Task: estimate the r²SCAN+rVV10 result for an O atom (bonded to 2 Si of the surface) of reacted N2O (split into N2 (with no bond to the surface) and O (on Si)) on bare Si0.5Ge0.5(100), with buckled dimers (p(2×2)) (coverage 0.82 per nm²) (remark: one random arrangement of the alloy; other products may be lower).
Answer: shortest bond length O-Si (to the surface) 1.62 Å, longest bond length O-Si (to the surface) 1.68 Å and height above the adsorbate-free surface's top heavy atom -0.5 Å